| compound | case | functional | mean Zr bond length inside a domain [Å] | mean bond distance around Zr atoms at the domain wall [Å] | mean Zr bond length at the transition state for domain-wall motion [Å] |
|---|---|---|---|---|---|
| 180° polarization domain wall on the (110) plane of orthorhombic ZrO₂ (space group No. 29, Pca2_1) | with the tetragonal pattern kept and the polar layers in register | r²SCAN+rVV10 | 2.160 | 2.187 | 2.171 |